| Formula | Symmetry | Case | Functional | IP [eV] |
|---|---|---|---|---|
| Ba₂NH(10-11) surface | R-3m, #166 | outermost layer a half-occupied layer of H, subsurface Ba, from the bulk band edges | HSE06 | 2.40 |
| RbPbIO₆(10-12) surface | P6₃22, #182 | outermost layer O, subsurface O and 2 O, from the bulk band edges | r2SCAN | 7.62 |
| tetragonal PtS(100) surface | - | outermost layer a half-occupied layer of PtS₂, subsurface Pt, from the bulk band edges | r2SCAN | 6.01 |
| Bi₁₀Mo₃O₂₄(100) surface | C2, #5 | outermost layer O, subsurface Bi and O, from the bulk band edges | r2SCAN | 6.51 |
| C₁₀H₈Br₄CdN₂(11-2) surface | P2₁/c, #14 | outermost layer H (out of C₅H₄Br), subsurface CH (out of C₃NH₂), CBr (out of CdC₄H₂Br₂), C (out of C₃NH₂), C₂H (out of C₅H₄Br), N, HBr (out of HBr₂) and Cd, from the bulk band edges | HSE06 | 6.90 |
| Hg₂CdS₃(010) surface | Cc, #9 | outermost layer Hg₂S₂, subsurface HgCdS₂, from the bulk band edges | r2SCAN+rVV10 | 6.04 |
| RbVO3 | Pbcm | (120) surface, ending in 2 O over O, from the bulk band edges | HSE06 | 8.30 |
| BaSc2Si3O10 | P21/m | (100) surface, ending in 2 O over O, from the bulk band edges | r2SCAN | 6.88 |